Compound & Space group & Case & Theory & Remark & Result & experiment \\
\hline
hexagonal VSSe & P-6m2 & - & rev-vdW-DF2 & - & N(E) within ~0.2 eV of EF 0.583 states/eV per atom; spin polarization ratio near the Fermi energy -23.84 %; largest on-site spin moment 0.729 μB & - \\
cubic NaBaNbBiO6 & F-43m & P = 16 GPa & rSCAN & - & N(E) within ~0.2 eV of EF 0.151 states/eV per atom & - \\
trigonal VSnS2Se2 & P3m1 & - & rev-vdW-DF2 & - & N(E) within ~0.2 eV of EF 0.412 states/eV per atom; spin polarization ratio near the Fermi energy 77.60 %; largest on-site spin moment 1.175 μB & - \\
orthorhombic Mg2Cd & Cmcm & ε_[010] = +2.4%, uniaxial & DFT-PBE & - & N(E) within ~0.2 eV of EF 0.337 states/eV per atom; strain energy per atom 2.403 meV/atom; uniaxial normal stress (compression negative) 1.375 GPa & - \\
CoNi3 & P63/mmc & - & DFT-r2SCAN & - & N(E) within ~0.2 eV of EF 1.268 states/eV per atom; spin polarization ratio near the Fermi energy -80.07 %; largest on-site spin moment 2.030 μB & CoNi3 (Fm-3m): ordered moment 1.9 μB (for Co, neutron diffraction) \\
W2Mo3 & C2/m & - & DFT-PBE & - & N(E) within ~0.2 eV of EF 0.543 states/eV per atom & - \\
Mo2PS2 & R-3m & at 6 GPa & DFT (LDA) & - & N(E) within ~0.2 eV of EF 0.635 states/eV per atom & - \\
Zr2CSn MAX phase & P63/mmc & under biaxial strain of -0.75% in the (0001) plane & DFT-r2SCAN & - & N(E) within ~0.2 eV of EF 0.390 states/eV per atom; strain energy per atom 1.659 meV/atom; mean in-plane stress σ∥ (positive = tensile) -1.825 GPa & - \\
A15 trichromium silicide & - & - & DFT (LDA) & - & N(E) within ~0.2 eV of EF 0.678 states/eV per atom & - \\
orthorhombic B4N3As & Pmm2 & in the unit cell of B4N3P & DFT-r2SCAN & - & N(E) within ~0.2 eV of EF 0.030 states/eV per atom & - \\
hexagonal ordered PdIrGe0.5Si0.5 & P-6m2 & - & DFT-r2SCAN & - & N(E) within ~0.2 eV of EF 0.483 states/eV per atom & - \\
rhombohedral MoNb4C2N3 & R-3m & P = 5 GPa & vdW-DF-cx & doubtful: the k-mesh, or the interpolation on it, may be too coarse & N(E) within ~0.2 eV of EF 0.493 states/eV per atom & - \\